DFT results

Q: What does r2SCAN meta-GGA give for FeNiIrZn in I-4m2?
A: The calculated band gap with spin-orbit coupling is 0.00 eV.

Q: What does r2SCAN meta-GGA give for Sr3Ag4In4 in Immm?
A: The volume is 26.4 Å³ per atom.

Q: What does r2SCAN meta-GGA give for Sc2Fe5CoB2 in P4/mbm?
A: The site moments (Sc) is -0.38 μB, the site moments (Co) is 1.89 μB and the site moments (B) is -0.18 μB.

Task: estimate the r2SCAN meta-GGA result for ordered Ba0.5Ca0.5MgIn in P-3m1.
Answer: reflectance (450 nm) 51 %, reflectance (550 nm) 47 %, reflectance (633 nm) 54 % and reflectance (650 nm) 54 %

Q: What does r2SCAN meta-GGA give for YTiZn2 in P4/mmm?
A: The resistivity times mean free path along worst axis is 33.3 ×10⁻¹⁶ Ω m².

Q: What does r2SCAN meta-GGA give for YVFe11 in Imm2?
A: The field gradient Vzz (Y) is 2.21 ×10²¹ V/m², the field gradient's asymmetry (Y) is 0.03, the field gradient Vzz (V) is -2.34 ×10²¹ V/m², the field gradient's asymmetry (V) is 0.27, the quadrupole coupling size (V) is 2.94 MHz and the highest NQR line (V) is 0.625 MHz.

Task: estimate the r²SCAN+rVV10 result for IrH2F6 in P21/c.
Answer: largest spin moment within a sphere 0.46 μB, mean spin splitting in the top 1 eV of filled states 0.005 eV, mean spin splitting in the bottom 1 eV of empty states 0.006 eV and best other order less best altermagnet 0.3 meV per magnetic atom

Task: estimate the r²SCAN+rVV10 result for SrAgBiSe3 in P21/m.
Answer: elastic constant (C46) -1.2 GPa